Calculated properties

HSE06 run on ZrCoZn4 (No. 51) finished: density of states within about 0.4 eV of the Fermi energy = 0.331 states/eV per atom, modulus of rigidity (Hill average) = 52.80 GPa, VRH Young's modulus = 136.9 GPa, VRH Poisson's ratio = 0.296